Computed values

Compound; Symmetry; Case; Theory; Remark; Result
GaAl7N8; Cm; Ba on Al's site, an ordered alloy, on the 2a site with 4 N neighbours at a mean 1.90 Å, with the pure elements as reservoirs; r²SCAN with HSE06 band edges; "not converged with the cell's size; not checked against measurements"; "formation energy with the Fermi level at midgap 6.71 eV; most stable charge state with the Fermi level at midgap -1 e"
Al₄AsSb₃; P-43m, cubic; La incorporated on the Al sublattice (LaAl), an ordered alloy, with the pure elements as reservoirs; HSE06 hybrid DFT; "a hybrid suits this metal reservoir poorly; not checked against measurements"; "formation energy with the Fermi level at midgap 0.00 eV; most stable charge state with the Fermi level at midgap 0.00 e; defect formation energy at the valence band maximum (q = 0) 0.00 eV"
3R-MoS₂; R3m, rhombohedral; Ag incorporated on the Mo sublattice (AgMo), with the pure elements as reservoirs; r²SCAN+rVV10 with HSE06 band edges; not checked against measurements; "formation energy with the Fermi level at midgap 6.85 eV; most stable charge state with the Fermi level at midgap -1 e"
GaSb-I; -; Be incorporated on the Ga sublattice (BeGa), with the pure elements as reservoirs; r²SCAN+rVV10 with HSE06 band edges; "an unsure finite-size correction; not checked against measurements"; "formation energy with the Fermi level at midgap 0.38 eV; most stable charge state with the Fermi level at midgap -1 e"